wurtzite GaN, aluminum-vacancy pair (AlGa–VGa), charge 0, spin 3/2, about Cs symmetry, nucleus: Ga with 4 N at 1.93 to 1.95 Å, 1.93 Å from the atom with the most spin, mean of 2 alike by HSE06 => ⁶⁹Ga quadrupole coupling constant -6.93 MHz, nuclear quadrupole coupling asymmetry η 0.66, Voronoi spin population of the atom -0.003 electrons, s-projected spin magnetization within the atom's PAW sphere -0.005 electrons, p-projected spin magnetization within the atom's PAW sphere -0.008 electrons, d-projected spin magnetization within the atom's PAW sphere 0.009 electrons